Computed values

We ran SevenNet-l3i5 (machine-learned potential) on a neutral magnesium vacancy defect in rhombohedral Cu3 Mg2 Ni1 (R-3m) (24-atom cell, from the pure elements) and found that its defect formation energy is 1.67 eV.
When the (100) surface of tetragonal In1 Pd7 (I4/mmm) (9.8 Å film) is calculated with DFT-r2SCAN, the mean distance to the nearest neighbour is 2.754 Å, the distance between the film's outermost nuclei is 8.085 Å and the shortest distance between two atoms is 2.733 Å.
We ran HSEsol on a (100) film of BiAlO3 (about 8 Å thick (on the ordered crystal's own axes), with Y for the outermost Bi) and found that its theoretical smallest direct gap is 3.938 eV.
When the (0001) surface of trigonal In2 Te1 (P-3m1) (5.5 Å film) is calculated with DFT-HSE06, the electron affinity is 3.26 eV.
When tetragonal ordered Ge0.2Si0.8 (I41/a) is calculated with DFT-r2SCAN, the lattice constant a is 8.670 Å and the lattice constant c is 5.484 Å.
We ran DFT-r2SCAN on monoclinic Al1 Ga1 In1 Te3 (C2/m) and found that its energy of formation is -0.29 eV per atom.
When the (101) surface of Pb2SSe (I41/amd) (10.7 Å film) is calculated with optB86b-vdW (remark: doubtful: it includes the strain energy of another functional's geometry), the surface energy is 0.47 J/m².
When ruthenium at the aluminum position (site 1 of 3) in orthorhombic Al2 Ti1 (Cmmm) (4.17% Ru) is calculated with DFT-r2SCAN, the density of states within about 0.4 eV of the Fermi level is 0.511 states/eV per atom.